Computed values

Task: estimate the PBEsol result for randomly distributed Zr vacancies in zirconium(III) nitride (ZrN) (Fm$\bar{3}$m, no. 225) (c = 2.9/100 per lattice site, or 6% relative to Zr sites only).
Answer: root-mean-square displacement of atoms from their ideal lattice positions 0.07 angstrom and largest principal strain against the perfect crystal at equal volume (in any cell, uncertain by up to 2 points) 0.2 %

Q: What does PBEsol give for randomly placed Si atoms on Ta sites in TaC (Fm-3m) (2.9 per 100 lattice sites, or 6% of the Ta sites)?
A: The root-mean-square displacement of atoms from their ideal lattice positions is 0.05 angstrom and the largest principal strain against the perfect crystal at equal volume (in any cell, uncertain by up to 2 points) is 0.1 %.

Task: estimate the PBEsol result for antisite disorder in WSi2 (I4/mmm) (long-range order parameter 0.76, where 1 is ordered and 0 random).
Answer: root-mean-square displacement of atoms from their ideal lattice positions 0.26 angstrom and largest principal strain against the perfect crystal at equal volume (in any cell, uncertain by up to 2 points) 2.2 %

Task: estimate the PBEsol result for randomly distributed O interstitials in dinickel silicide (Ni$_{2}$Si) (Pnma, no. 62) (12.0 defects per 100 lattice sites) (remark: a cell changed shape, which a film might not allow; not fully relaxed).
Answer: root-mean-square displacement of atoms from their ideal lattice positions 0.28 angstrom, largest principal strain against the perfect crystal at equal volume (in any cell, uncertain by up to 2 points) 5.3 %, mean number of silicon neighbours around an interstitial 2 and mean number of nickel neighbours around an interstitial 2.3

Task: estimate the PBEsol result for random substitution of nitrogen by hydrogen in tantalum(III) nitride (TaN) (P$\bar{6}$m2, no. 187) (c = 11.8/100 per lattice site, or 24% relative to N sites only) (remark: many defects may have changed form on relaxing; not fully relaxed).
Answer: root-mean-square displacement of atoms from their ideal lattice positions 0.34 angstrom and largest principal strain against the perfect crystal at equal volume (in any cell, uncertain by up to 2 points) 1.9 %